At the PET-OMat-S (machine-learned potential) level, YPtNi in P-62m shows a volume of 17.7 Å³ per atom.
According to DFT-PBEsol, V12AlSn3 in Fm-3 has a formation energy of -0.13 eV/atom.
At the DFT-PBEsol level, FeCo6Ni5(0 0 1) in Immm (15.5-Å-thick slab) shows a surface energy γ of 2.79 J m⁻².
According to DFT-PBEsol, LiOsF6 in R-3 has a formation energy of -2.13 eV/atom.
At the r2SCAN+rVV10 level, BaZnIn3 in I4mm shows a formation energy of -0.48 eV/atom.
According to DFT-PBEsol, a (10-10)-cut slab of Be2Re (~11 Å thick) has a work function φ of 4.64 eV.
At the PET-MAD-S 1.6 (machine-learned potential) level, Al substituting for Sn in Ca6Sn2NS in Fm-3m (1 in 8) shows a substitution energy E_sub of 1.85 eV.
At the DFT-r2SCAN level, ZrNiSi(1 0 0) in Imm2 (7.8-Å-thick slab) shows a surface energy γ of 2.35 J m⁻².
At the SG4 level, the V_C^0 defect (site 5 of 6) in Nb2WSi3C6 in P3m1 (48-atom supercell) shows a near-Fermi-level density of states (DOS, window half-width ≈ 0.4 eV) of 0.314 states/eV per atom.
At the r2SCAN+SOC level, V8Ir(1 1 0) in I4/mmm (18.8-Å-thick slab) shows a work function φ of 4.86 eV.
At the PET-OMat-S (machine-learned potential) level, In4AlBP4As2 in P1 shows an incompressibility of 66 GPa.
At the HSEsol level, a (111)-cut slab of molybdenum dioxide (thickness ≈ 8 Å, S substituted for the outermost O) shows a largest on-site spin moment of 1.405 Bohr magnetons.
According to DFT-PBEsol, the Bi_Be defect in B3 beryllium sulphide (doped with 3.7% bismuth) (remark: doubtful: the moment doesn't fit the electron count, so bands are partly filled on this k-mesh) has a computed max. energy gap near EF of 1.333 eV and a computed energy separation between the highest filled and lowest empty states of 0.000 eV. In experiments on undoped BeS (F-43m), the band gap is 5.5 eV.
At the DFT-r2SCAN level, the V_Zn^0 defect (next to 2 Ni and 8 Zn) in YNiZn11 in P-1 (26-atom supercell) shows an average outward relaxation of the first-neighbor shell around the defect of -0.088 angstrom and a largest displacement of a host atom of 0.137 angstrom.
According to DFT-r2SCAN, the I_Se defect (site 1 of 2) in Cu3PS2Se2 in Pmn21 (1/8 substitution) has a computed max. energy gap near EF of 0.273 eV and a computed energy separation between the highest filled and lowest empty states of 0.273 eV.
At the DFT-HSE06 level, the As_Te defect (site 3 of 3) in a sheet of ScSb5Se6Te3 (1/9 substitution) (remark: doubtful: the k-mesh, or the interpolation on it, may be too coarse) shows a work function φ of 5.21 eV.